DFT results

Task: estimate the HSE result for Cs4PtCN2 [C2/m].
Answer: calculated energy gap 2.33 eV

Task: estimate the HSE result for NaP2ON3 [P1].
Answer: magnetization M 0.00 μ_B/atom

Task: estimate the r²SCAN result for RbTiO2F [Pmm2].
Answer: crystal density 3.86 g/cm3, signed distance to the hull of all other phases (positive above) 92 meV atom⁻¹ and E_coh 5.47 eV/atom

Task: estimate the r²SCAN+rVV10 result for Cs2PbCuCl6 [I4/mmm].
Answer: rigidity modulus 12 GPa and elastic modulus (E) 31 GPa